DFT results

According to DFT-HSE06, Sn2ZnSSe2 [Cmc2_1] has a calculated band gap of 1.84 eV.